DFT results

Calculations on Ni(CH₂CHCH₂)₂ adsorbed on Ni-terminated δ-Ni₂Si(100) (axes b < a < c) with detailed balance with unit sticking on optB88-vdW//rev-vdW-DF2 (remark: the same calculation in rev-vdW-DF2 missed its lab check on binding energies) yield a log10(k_des/s⁻¹) at 200 °C of -10.6, a log10(k_des/s⁻¹) at 300 °C of -5.6 and a log10(k_des/s⁻¹) at 400 °C of -2.1.
With HSE06-D3(BJ)//r²SCAN+rVV10, we obtain for the reaction Al* + 3 F* + CO(g) → Al vacancy + AlF3(CO)(g) at a top Al atom (originally bonded to 2 O and 2 F) on a-Al₂O₃ with 7.2 F/nm² (1.11 nm² supercell) (remark: not checked against measurements; one patch of a glass that a learned potential made; the surface is metastable, as it has a lower form) an overall ΔE per removed atom of 2.52 eV.
Calculations on an oxygen divacancy (V_O–V_O) in monoclinic hafnia (space group P2₁/c) (charge -1, spin 1/2, on the O site with 4 Hf at a mean 2.20 Å and the O site with 4 Hf at a mean 2.20 Å, about Ci symmetry, nucleus: Hf with 5 O at 2.05 to 2.25 Å, with the most spin, mean of 2 alike) with r²SCAN on HSE06 geometries yield a site spin magnetisation (Voronoi-cell integration) of 0.269 electrons.
Calculations on the SiCl₂ adsorbate on the silicon-terminated (111) face of CoSi₂ already covered by 16.1 additional silicon atoms per square nanometer (supercell area of 1.12 nm²) with optB88-vdW//rev-vdW-DF2 (remark: the same calculation in rev-vdW-DF2 missed its lab check on clean surfaces) yield an adsorption energy ΔE_ads (exothermic negative) of -1.69 eV and a change in E_ads with respect to the pristine surface (positive = less strongly bound) of 0.49 eV.
With r²SCAN+rVV10, we obtain for a surface Ru atom (bonded to 2 H, 6 Al and 4 Ru, and to B of the adsorbate; 0.3 Å above the adsorbate-free surface's top heavy atom) beside intact adsorbed B2H6 on clean (110) surface of RuAl (adsorbed at an areal density of 1.00/nm²) (remark: at best metastable, as a reacted form is lower) a surface–adsorbate Ru–B bond length of 2.15 Å.
With PBE0-D3(BJ)//ωB97X-D3(BJ), we obtain for PtCl₂(CO) + CH₃OH → PtH(CH₃O)Cl₂(CO) (gas phase, oxidative addition) (remark: the same calculation in ωB97M-V missed its lab check on activation energies) a ΔH‡ (298 K, singlet path, vs. separated reactants) of 66.8 kJ mol⁻¹.
With r²SCAN+rVV10//rev-vdW-DF2, we obtain for HF* + O* → OH* + F* on Ru(0001) (remark: not checked against measurements) an energy change of the surface reaction, each species adsorbed on its own of -0.14 eV.
With r²SCAN+rVV10, we obtain for vacancy-compensated Al-doped Pca2₁ HfO₂, Al on 12.5% of cation sites and vacancies on 3.12% of O sites ((111) film, in-plane biaxial strain 0%, a single quasi-random Hf₂₈Al₄O₆₂ configuration) (remark: a more distorted form of the stress-free polar phase is lower) an Al effective coordination number of 5.0, an average bond length of Al of 1.886 Å, a Hf effective coordination number of 6.4, an average bond length of Hf of 2.112 Å, an O effective coordination number of 3.1 and an average bond length of O of 2.077 Å.